Computed values

DFT (r2SCAN) predicts that HfZrSbP [P-3m1] has a reflectance at 450 nm of 42 %, a reflectance at 550 nm of 44 %, a reflectance at 633 nm of 44 % and a reflectance at 650 nm of 45 %.